First-principles data

When CsAtF₂ (space group R3̄m) is calculated with r²SCAN, the calculated band gap is 2.41 eV.